Task: estimate the PET-OMat-S (machine-learned potential) result for the neutral S_Se defect in Cs2PtSSe in #44 (35-atom cell, chemical potentials of the pure elements).
Answer: formation energy E_f -0.01 eV

Q: What does HSE give for a neutral Pb vacancy (site 2 of 4) in Pb8SSe7 in Pmmm (32-atom cell, from the pure elements) (remark: doubtful: it includes the strain energy of another functional's geometry)?
A: The formation energy E_f is 2.82 eV.

Task: estimate the r²SCAN result for the neutral In_Zn defect (4-fold site) in MgLa2Zn3In4 in #115 (30-atom cell, chemical potentials of the pure elements).
Answer: formation energy E_f -0.31 eV

Task: estimate the r²SCAN result for a neutral Zr vacancy (8-fold site) in Zr3RuFe2 in P4/mmm (24-atom cell, from the pure elements) (remark: doubtful).
Answer: formation energy E_f 3.41 eV

Task: estimate the GGA-PBEsol result for the neutral V_Ag defect (site 1 of 2) in Pt13Ag3 in #187 (Pt-rich environment, 48 atoms per supercell).
Answer: formation energy E_f 1.33 eV

Task: estimate the GGA-PBEsol result for a neutral Sb vacancy (site 2 of 3) in GaAl5As3Sb3 in Pm (24-atom cell, from the pure elements).
Answer: formation energy E_f 2.91 eV

Q: What does r²SCAN give for the neutral V_Al defect in Hf2Ti2Al3 in #65 (28-atom cell, chemical potentials of the pure elements)?
A: The formation energy E_f is 2.88 eV.

Task: estimate the HSE result for the neutral Pt_Ga defect in NbPt6Ga in #123 (32-atom cell, chemical potentials of the pure elements) (remark: doubtful: it includes the strain energy of another functional's geometry).
Answer: formation energy E_f 2.16 eV